Compound; Space group; System; Method; Remark; Result
Ta2SbAsO10; Pm; under 10 GPa pressure; DFT-PBE; -; mean atomic volume 12.9 Å³/atom
Ga2SbAs; P3m1; P3m1 order with 50% unlike pairs; DFT-PBE; doubtful: it includes the strain energy of another functional's geometry; relative energy vs. the P3m1 ordering with 25% heteroatomic pairs 2.317 meV per atom
rock-salt yttrium antimonide; Fm-3m; -; DFT (LDA); -; "near-Fermi-level density of states (DOS, window half-width ≈ 0.2 eV) 0.144 states/eV per atom; arithmetic mean of the Voigt and Reuss shear moduli 41.03 GPa; Young's modulus E in the Hill approximation 102.7 GPa; elastic stiffness c11 174.3 GPa; elastic stiffness c12 16.36 GPa; elastic stiffness c44 25.61 GPa"
ZrPtS4; P2/m; under uniaxial strain of +2% in the [001] direction; MACE-MPA-0+D3(BJ) (machine-learned potential); -; "total energy per atom referenced to zero strain 1.810 meV per atom; applied uniaxial stress (σ > 0 for tension) 1.383 GPa"
NbTaC2; P4/mmm; lattice parameters set to ZrTaC2 values; DFT-PBEsol; -; "near-Fermi-level density of states (DOS, window half-width ≈ 0.2 eV) 0.356 states/eV per atom; average v_F 8.245 10⁵ m/s; arithmetic mean of the Voigt and Reuss shear moduli 189.4 GPa; Young's modulus E in the Hill approximation 453.1 GPa; elastic stiffness c11 489.1 GPa; elastic stiffness c12 146.7 GPa"
wurtzite beryllium sulfide; -; -; DFT-PBE; -; calculated E_g^dir 5.089 eV
SnGe4Si; Imm2; +2% biaxial strain in the (001) plane; DFT-PBEsol; -; "lattice parameter along the a axis 4.170 Å; lattice constant b 4.186 Å; lattice parameter c 17.04 Å; calculated density 4.882 g/cm3; mean nearest-neighbour distance 2.501 Å; shortest Si–X distance (X in the first shell) 2.466 Å"
W3MoO12; P4; under uniaxial strain of +1% in the [001] direction; SevenNet-0 (machine-learned potential); -; mean atomic volume 14.5 Å³/atom
RuCo2Si6; P-3m1; +2% (11-20) biaxial strain; DFT-PBEsol; -; mean atomic volume 13.5 Å³/atom
copper(II) bromide; P4/mmm; -; r²SCAN+D4; doubtful; near-Fermi-level density of states (DOS, window half-width ≈ 0.2 eV) 0.543 states/eV per atom
Ba2HfTiSe6; P-3m1; -; SevenNet-l3i5 (machine-learned potential); -; mean atomic volume 28.0 Å³/atom
Zn4SeTe3; R3m; -; DFT-PBEsol; -; CBM effective mass 0.09 m₀
SnSiO4; P2; at 4.5 GPa; DFT-PBEsol; -; mean atomic volume 12.4 Å³/atom
SrPbTi2O6; I4mm; under uniaxial strain of +1.5% in the [100] direction; GLLB-SC; -; calculated E_g^dir 3.964 eV
MgCd3S3Se; Pm; on the lattice of MgZn3S3Se; DFT-PBE; -; calculated E_g^dir 1.711 eV
Sn2GeSeTe2; P-3m1; under biaxial strain of -1.5% in the (10-10) plane, other dimensions fixed; DFT (LDA); -; "total energy per atom referenced to zero strain 5.552 meV per atom; average in-plane normal stress (+ tensile, − compressive) -2.234 GPa"